Calculated properties

The reaction MoCl5 → MoCl4* + Cl* (dissociative adsorption) on clean (111) surface of Ag (1.15 nm² surface cell) was studied in r²SCAN+rVV10, where its d(Mo–Cl) at the TS (bond cleaved) equals 3.73 angstrom and its ν_i(TS), lower bound equals 30 cm-1.